Simulation summary

Task: estimate the HSE06 with spin–orbit coupling result for holes in La2Ti3O9 (P-1).
Answer: S at carrier concentration 1e+18 cm⁻³ and T = 300 K 683 uV/K, S at carrier concentration 1e+19 cm⁻³ and T = 300 K 485 uV/K, S at carrier concentration 1e+20 cm⁻³ and T = 300 K 288 uV/K and S at carrier concentration 1e+21 cm⁻³ and T = 300 K 101 uV/K

Task: estimate the HSE06 with spin–orbit coupling result for n-type carriers in SrIr2B2 (Fddd).
Answer: S at carrier concentration 1e+18 cm⁻³ and T = 300 K 7 uV/K, S at carrier concentration 1e+19 cm⁻³ and T = 300 K 7 uV/K, S at carrier concentration 1e+20 cm⁻³ and T = 300 K 6 uV/K and S at carrier concentration 1e+21 cm⁻³ and T = 300 K 1 uV/K

Q: What does HSE06 with spin–orbit coupling give for n-type carriers in CsYZnSe3 (Cmcm)?
A: The S at carrier concentration 1e+18 cm⁻³ and T = 300 K is -480 uV/K, the S at carrier concentration 1e+19 cm⁻³ and T = 300 K is -287 uV/K, the S at carrier concentration 1e+20 cm⁻³ and T = 300 K is -126 uV/K and the S at carrier concentration 1e+21 cm⁻³ and T = 300 K is -33 uV/K.

Q: What does r2SCAN with spin–orbit coupling give for holes in t-Te (remark: The undoped crystal's own electrons and holes change the coefficient by 10 μV/K or more up to 10¹⁸ per cm³ at 300 K, up to 10¹⁹ at 600 K and up to 10²⁰ at 900 K, and the second set's often at heavier doping and lower temperature too. Those values hang on the gap, and on giving electrons and holes the same relaxation time. r2SCAN usually makes a gap too narrow. HSE06 gives these bands a gap of 0.37 eV)?
A: The S at carrier concentration 1e+18 cm⁻³ and T = 300 K is 288 uV/K, the S at carrier concentration 1e+19 cm⁻³ and T = 300 K is 168 uV/K, the S at carrier concentration 1e+20 cm⁻³ and T = 300 K is 108 uV/K and the S at carrier concentration 1e+21 cm⁻³ and T = 300 K is 49 uV/K.

Task: estimate the r2SCAN with spin–orbit coupling result for n-type carriers in Ba2CuO2F (R-3m).
Answer: S at carrier concentration 1e+18 cm⁻³ and T = 300 K -638 uV/K, S at carrier concentration 1e+19 cm⁻³ and T = 300 K -440 uV/K, S at carrier concentration 1e+20 cm⁻³ and T = 300 K -245 uV/K and S at carrier concentration 1e+21 cm⁻³ and T = 300 K -82 uV/K

Task: estimate the r2SCAN with spin–orbit coupling result for n-type carriers in Bi4SnS7 (P-3m1) (remark: The undoped crystal's own electrons and holes change the coefficient by 10 μV/K or more up to 10¹⁸ per cm³ at 300 K, up to 10¹⁹ at 600 K and up to 10¹⁹ at 900 K, and the second set's often at heavier doping and lower temperature too. Those values hang on the gap, and on giving electrons and holes the same relaxation time. r2SCAN usually makes a gap too narrow. HSE06 gives these bands a gap of 0.50 eV).
Answer: S at carrier concentration 1e+18 cm⁻³ and T = 300 K -340 uV/K, S at carrier concentration 1e+19 cm⁻³ and T = 300 K -168 uV/K and S at carrier concentration 1e+20 cm⁻³ and T = 300 K -42 uV/K

Task: estimate the HSE06 with spin–orbit coupling result for n-type carriers in Ag2ZnScF7 (Imm2).
Answer: S at carrier concentration 1e+18 cm⁻³ and T = 300 K -425 uV/K, S at carrier concentration 1e+19 cm⁻³ and T = 300 K -232 uV/K and S at carrier concentration 1e+20 cm⁻³ and T = 300 K -79 uV/K

Task: estimate the r2SCAN with spin–orbit coupling result for holes in YAg3P2S8 (C2/c).
Answer: S at carrier concentration 1e+18 cm⁻³ and T = 300 K 687 uV/K, S at carrier concentration 1e+19 cm⁻³ and T = 300 K 489 uV/K, S at carrier concentration 1e+20 cm⁻³ and T = 300 K 290 uV/K and S at carrier concentration 1e+21 cm⁻³ and T = 300 K 92 uV/K

Task: estimate the r2SCAN with spin–orbit coupling result for electrons in Ba8PtSi2O14 (C2/m).
Answer: S at carrier concentration 1e+18 cm⁻³ and T = 300 K -705 uV/K, S at carrier concentration 1e+19 cm⁻³ and T = 300 K -506 uV/K, S at carrier concentration 1e+20 cm⁻³ and T = 300 K -307 uV/K and S at carrier concentration 1e+21 cm⁻³ and T = 300 K -100 uV/K

Task: estimate the HSE06 with spin–orbit coupling result for n-type carriers in CaTeO4 (Pbcn).
Answer: S at carrier concentration 1e+18 cm⁻³ and T = 300 K -417 uV/K, S at carrier concentration 1e+19 cm⁻³ and T = 300 K -226 uV/K and S at carrier concentration 1e+20 cm⁻³ and T = 300 K -77 uV/K

Task: estimate the r2SCAN with spin–orbit coupling result for holes in Y3GaC (Pm-3m) (remark: The undoped crystal's own electrons and holes change the coefficient by 10 μV/K or more up to 10²⁰ per cm³ at 300 K, up to 10²⁰ at 600 K and up to 10²¹ at 900 K, and the second set's often at heavier doping and lower temperature too. Those values, of which some even have their sign reversed, hang on the overlap, and on giving electrons and holes the same relaxation time. r2SCAN can close a real gap. HSE06 gives these bands no gap).
Answer: S at carrier concentration 1e+18 cm⁻³ and T = 300 K -34 uV/K, S at carrier concentration 1e+19 cm⁻³ and T = 300 K -30 uV/K, S at carrier concentration 1e+20 cm⁻³ and T = 300 K 18 uV/K and S at carrier concentration 1e+21 cm⁻³ and T = 300 K 57 uV/K

Task: estimate the r2SCAN with spin–orbit coupling result for holes in La2BiN (P4/nmm) (remark: The undoped crystal's own electrons and holes change the coefficient by 10 μV/K or more up to 10²⁰ per cm³ at 300 K, up to 10²⁰ at 600 K and up to 10²¹ at 900 K, and the second set's often at heavier doping and lower temperature too. Those values, of which some even have their sign reversed, hang on the overlap, and on giving electrons and holes the same relaxation time. r2SCAN can close a real gap. HSE06 gives these bands no gap).
Answer: S at carrier concentration 1e+18 cm⁻³ and T = 300 K -13 uV/K, S at carrier concentration 1e+19 cm⁻³ and T = 300 K -12 uV/K, S at carrier concentration 1e+20 cm⁻³ and T = 300 K 6 uV/K and S at carrier concentration 1e+21 cm⁻³ and T = 300 K 45 uV/K

Q: What does r2SCAN with spin–orbit coupling give for electrons in alpha-LaS2 (P21/c) (remark: The undoped crystal's own electrons and holes change the coefficient by 10 μV/K or more up to 10¹⁸ per cm³ at 900 K, and the second set's often at heavier doping and lower temperature too. Those values hang on the gap, and on giving electrons and holes the same relaxation time. r2SCAN usually makes a gap too narrow. HSE06 gives these bands a gap of 1.33 eV)?
A: The S at carrier concentration 1e+18 cm⁻³ and T = 300 K is -391 uV/K, the S at carrier concentration 1e+19 cm⁻³ and T = 300 K is -201 uV/K and the S at carrier concentration 1e+20 cm⁻³ and T = 300 K is -62 uV/K.

Task: estimate the HSE06 with spin–orbit coupling result for electrons in BaMg2Se3 (Immm).
Answer: S at carrier concentration 1e+18 cm⁻³ and T = 300 K -381 uV/K, S at carrier concentration 1e+19 cm⁻³ and T = 300 K -192 uV/K and S at carrier concentration 1e+20 cm⁻³ and T = 300 K -59 uV/K

Task: estimate the HSE06 with spin–orbit coupling result for holes in Ba3Si6O12N2 (P-3).
Answer: S at carrier concentration 1e+18 cm⁻³ and T = 300 K 670 uV/K, S at carrier concentration 1e+19 cm⁻³ and T = 300 K 473 uV/K, S at carrier concentration 1e+20 cm⁻³ and T = 300 K 284 uV/K and S at carrier concentration 1e+21 cm⁻³ and T = 300 K 121 uV/K

Q: What does HSE06 with spin–orbit coupling give for holes in LaGeBO5 (P31)?
A: The S at carrier concentration 1e+18 cm⁻³ and T = 300 K is 720 uV/K, the S at carrier concentration 1e+19 cm⁻³ and T = 300 K is 522 uV/K, the S at carrier concentration 1e+20 cm⁻³ and T = 300 K is 322 uV/K and the S at carrier concentration 1e+21 cm⁻³ and T = 300 K is 110 uV/K.

Task: estimate the HSE06 with spin–orbit coupling result for n-type carriers in Au2B2SeS3 (C2).
Answer: S at carrier concentration 1e+18 cm⁻³ and T = 300 K -349 uV/K, S at carrier concentration 1e+19 cm⁻³ and T = 300 K -165 uV/K and S at carrier concentration 1e+20 cm⁻³ and T = 300 K -48 uV/K

Task: estimate the r2SCAN with spin–orbit coupling result for holes in orthorhombic SiSe2.
Answer: S at carrier concentration 1e+18 cm⁻³ and T = 300 K 611 uV/K, S at carrier concentration 1e+19 cm⁻³ and T = 300 K 414 uV/K, S at carrier concentration 1e+20 cm⁻³ and T = 300 K 224 uV/K and S at carrier concentration 1e+21 cm⁻³ and T = 300 K 72 uV/K

Q: What does r2SCAN with spin–orbit coupling give for holes in Zr2Al4C5 (R-3m) (remark: The undoped crystal's own electrons and holes change the coefficient by 10 μV/K or more up to 10²¹ per cm³ at 300 K, up to 10²¹ at 600 K and up to 10²¹ at 900 K, and the second set's often at heavier doping and lower temperature too. Those values, of which some even have their sign reversed, hang on the overlap, and on giving electrons and holes the same relaxation time. r2SCAN can close a real gap. HSE06 gives these bands no gap)?
A: The S at carrier concentration 1e+18 cm⁻³ and T = 300 K is -3 uV/K, the S at carrier concentration 1e+19 cm⁻³ and T = 300 K is -3 uV/K, the S at carrier concentration 1e+20 cm⁻³ and T = 300 K is -3 uV/K and the S at carrier concentration 1e+21 cm⁻³ and T = 300 K is -1 uV/K.

Q: What does r2SCAN with spin–orbit coupling give for holes in CdMoTeO6 (P-421m)?
A: The S at carrier concentration 1e+18 cm⁻³ and T = 300 K is 778 uV/K, the S at carrier concentration 1e+19 cm⁻³ and T = 300 K is 579 uV/K, the S at carrier concentration 1e+20 cm⁻³ and T = 300 K is 381 uV/K and the S at carrier concentration 1e+21 cm⁻³ and T = 300 K is 183 uV/K.

Task: estimate the r2SCAN with spin–orbit coupling result for holes in Ba3(BO3)As (P63/mmc).
Answer: S at carrier concentration 1e+18 cm⁻³ and T = 300 K 642 uV/K, S at carrier concentration 1e+19 cm⁻³ and T = 300 K 443 uV/K, S at carrier concentration 1e+20 cm⁻³ and T = 300 K 245 uV/K and S at carrier concentration 1e+21 cm⁻³ and T = 300 K 55 uV/K

Task: estimate the r2SCAN with spin–orbit coupling result for holes in LaAg3S3 (R-3).
Answer: S at carrier concentration 1e+18 cm⁻³ and T = 300 K 660 uV/K, S at carrier concentration 1e+19 cm⁻³ and T = 300 K 463 uV/K, S at carrier concentration 1e+20 cm⁻³ and T = 300 K 274 uV/K and S at carrier concentration 1e+21 cm⁻³ and T = 300 K 115 uV/K

Task: estimate the HSE06 with spin–orbit coupling result for n-type carriers in rock-salt AlN.
Answer: S at carrier concentration 1e+18 cm⁻³ and T = 300 K -470 uV/K, S at carrier concentration 1e+19 cm⁻³ and T = 300 K -275 uV/K, S at carrier concentration 1e+20 cm⁻³ and T = 300 K -109 uV/K and S at carrier concentration 1e+21 cm⁻³ and T = 300 K -34 uV/K

Q: What does HSE06 with spin–orbit coupling give for n-type carriers in CsRb2PdF5 (P4/mbm) (remark: The electrons are so heavy that they may hop rather than move in bands, which the calculation assumes)?
A: The S at carrier concentration 1e+18 cm⁻³ and T = 300 K is -796 uV/K, the S at carrier concentration 1e+19 cm⁻³ and T = 300 K is -598 uV/K, the S at carrier concentration 1e+20 cm⁻³ and T = 300 K is -399 uV/K and the S at carrier concentration 1e+21 cm⁻³ and T = 300 K is -194 uV/K.

Task: estimate the HSE06 with spin–orbit coupling result for holes in Ba3WO6 (C2/m).
Answer: S at carrier concentration 1e+18 cm⁻³ and T = 300 K 578 uV/K, S at carrier concentration 1e+19 cm⁻³ and T = 300 K 381 uV/K, S at carrier concentration 1e+20 cm⁻³ and T = 300 K 193 uV/K and S at carrier concentration 1e+21 cm⁻³ and T = 300 K 77 uV/K

Q: What does HSE06 with spin–orbit coupling give for holes in Ag2Al2TeS3 (C2)?
A: The S at carrier concentration 1e+18 cm⁻³ and T = 300 K is 715 uV/K, the S at carrier concentration 1e+19 cm⁻³ and T = 300 K is 517 uV/K, the S at carrier concentration 1e+20 cm⁻³ and T = 300 K is 322 uV/K and the S at carrier concentration 1e+21 cm⁻³ and T = 300 K is 141 uV/K.

Task: estimate the r2SCAN with spin–orbit coupling result for holes in Sr5As2P6 (C2/m) (remark: The undoped crystal's own electrons and holes change the coefficient by 10 μV/K or more up to 10¹⁸ per cm³ at 900 K, and the second set's often at heavier doping and lower temperature too. Those values hang on the gap, and on giving electrons and holes the same relaxation time. r2SCAN usually makes a gap too narrow. HSE06 gives these bands a gap of 1.70 eV).
Answer: S at carrier concentration 1e+18 cm⁻³ and T = 300 K 541 uV/K, S at carrier concentration 1e+19 cm⁻³ and T = 300 K 344 uV/K, S at carrier concentration 1e+20 cm⁻³ and T = 300 K 162 uV/K and S at carrier concentration 1e+21 cm⁻³ and T = 300 K 56 uV/K

Q: What does r2SCAN with spin–orbit coupling give for holes in CaRh2B2 (Fddd) (remark: The undoped crystal's own electrons and holes change the coefficient by 10 μV/K or more up to 10²¹ per cm³ at 300 K, up to 10²¹ at 600 K and up to 10²¹ at 900 K, and the second set's often at heavier doping and lower temperature too. Those values hang on the overlap, and on giving electrons and holes the same relaxation time. r2SCAN can close a real gap. HSE06 gives these bands no gap)?
A: The S at carrier concentration 1e+18 cm⁻³ and T = 300 K is 8 uV/K, the S at carrier concentration 1e+19 cm⁻³ and T = 300 K is 8 uV/K, the S at carrier concentration 1e+20 cm⁻³ and T = 300 K is 8 uV/K and the S at carrier concentration 1e+21 cm⁻³ and T = 300 K is 11 uV/K.

Task: estimate the r2SCAN with spin–orbit coupling result for holes in α-TeO2.
Answer: S at carrier concentration 1e+18 cm⁻³ and T = 300 K 728 uV/K, S at carrier concentration 1e+19 cm⁻³ and T = 300 K 529 uV/K, S at carrier concentration 1e+20 cm⁻³ and T = 300 K 332 uV/K and S at carrier concentration 1e+21 cm⁻³ and T = 300 K 145 uV/K

Q: What does r2SCAN with spin–orbit coupling give for holes in x-Ca2SiO4 (P21/c) (remark: The holes are so heavy that they may hop rather than move in bands, which the calculation assumes)?
A: The S at carrier concentration 1e+18 cm⁻³ and T = 300 K is 769 uV/K, the S at carrier concentration 1e+19 cm⁻³ and T = 300 K is 571 uV/K, the S at carrier concentration 1e+20 cm⁻³ and T = 300 K is 372 uV/K and the S at carrier concentration 1e+21 cm⁻³ and T = 300 K is 168 uV/K.

Q: What does r2SCAN with spin–orbit coupling give for holes in PbCdOCl2 (P21/c)?
A: The S at carrier concentration 1e+18 cm⁻³ and T = 300 K is 646 uV/K, the S at carrier concentration 1e+19 cm⁻³ and T = 300 K is 448 uV/K, the S at carrier concentration 1e+20 cm⁻³ and T = 300 K is 254 uV/K and the S at carrier concentration 1e+21 cm⁻³ and T = 300 K is 88 uV/K.

Q: What does HSE06 with spin–orbit coupling give for n-type carriers in Ca2In2O5 (Ima2)?
A: The S at carrier concentration 1e+18 cm⁻³ and T = 300 K is -361 uV/K, the S at carrier concentration 1e+19 cm⁻³ and T = 300 K is -175 uV/K and the S at carrier concentration 1e+20 cm⁻³ and T = 300 K is -51 uV/K.